1. H-Si(111) surface with each top Si atom singly terminated, etch step (*Si)SiF3 + HCl(g) → *SiH + SiClF3(g) (HCl breaking the last Si-Si back bond), 1.15 nm² slab model: HSE06-D3(BJ)//r²SCAN+rVV10 with a ωB97M-V cluster correction (remark: r2SCAN+rVV10 missed its lab check on barriers) barrier height ΔE‡ above the adsorbed pre-reaction complex 1.93 eV, TS energy relative to isolated reactants 1.74 eV, E_a,rev (from adsorbed products) 2.60 eV, max(E_later − E_earlier) over all pairs of states on the reaction pathway, desorption included 1.93 eV
2. a-SiO2 with 4.1 surface OH sites per nm², etch step (*O)SiCl3 + HF(g) → *OH + SiCl3F(g) (HF breaking the last Si-O back bond; once the site has reacted with 2 HCl), 1.45 nm² slab cell, reaction at the Si with starting bonds of 1.61 Å to O and 2.01, 2.03 and 2.04 Å to Cl, of which the 1.61 Å one is cleaved: HSE06-D3(BJ)//r²SCAN+rVV10 (remark: r2SCAN+rVV10 missed its lab check on barriers; one patch of a glass that a learned potential made; one site of one small amorphous model; the surface is metastable, as it has a lower form) barrier height ΔE‡ above the adsorbed pre-reaction complex 1.49 eV, TS energy relative to isolated reactants 0.89 eV, E_a,rev (from adsorbed products) 1.21 eV